Within PET-OMat-S (machine-learned potential), a neutral vacancy on the P sublattice (site 1 of 5) in orthorhombic In5GaP5As in Pmm2 (24-site supercell, all Δμ = 0 relative to the elemental phases) is found to have a defect formation energy of 2.05 eV. A neutral Cu-on-Ru antisite in RuCuAl6 in P2/m (32-atom cell, from the pure elements) was studied in HSE06 (remark: doubtful: it includes the strain energy of another functional's geometry), where its defect formation energy equals 1.26 eV. Within HISS, the (100) surface of InGaNSb in Pmn21 (9.6 Å film) (remark: doubtful: this k-mesh is coarse for a metal) is found to have an ionization potential of 5.24 eV. Within r2SCAN, a neutral Ti-on-Nb antisite defect in tetragonal TiNbMo6 in P4/mmm (cell size N_atoms = 32) is found to have a mean outward shift of the defect site's first shell of neighbours of -0.002 Å and a largest shift of a host atom of 0.021 Å. Within TPSS, O substituting for N (site 2 of 6) in ScGaAl4N6 in P3m1 (1 in 24) (remark: doubtful: it includes the strain energy of another functional's geometry) is found to have a substitution energy of -0.97 eV. Within DD-r²SCANH, Sr2Pb4I11Br in Pm is found to have a calculated band gap of 3.68 eV. Within r2SCAN, a (110) slab of tetragonal MnCo5 in P4/mmm (film 5.2 angstroms in thickness) is found to have a net moment of 2.24 μB per atom. Within r2SCAN, a (100) slab of tetragonal Ag2In2Sn in P4/mbm (film 16.4 angstroms in thickness) (remark: doubtful: it includes the strain energy of another functional's geometry) is found to have a surface energy of 0.44 J/m². Within HLE17, O substituting for Cl (3-fold site) in rhombohedral Na2Mn3Cl8 in R-3m (site fraction 1/16) is found to have a net spin moment of the cell of 28.98 μB and a largest spin moment on one atom of 4.607 μB. Within PBEsol, orthorhombic Ru6CoRhAl8 in Cmmm (remark: doubtful) is found to have a density of states within about 0.4 eV of the Fermi level of 0.645 states/eV per atom. Within SOGGA, a neutral vacancy on the Y sublattice in orthorhombic YRh2NiSi2 in Imma (cell size N_atoms = 36) is found to have a density of states within about 0.4 eV of the Fermi level of 0.373 states/eV per atom. A (10-10) slab of hexagonal Cu3Zn in P6_3/mmc (film 8.8 angstroms in thickness) was studied in AM05 (remark: doubtful: it includes the strain energy of another functional's geometry), where its surface energy equals 1.89 J/m².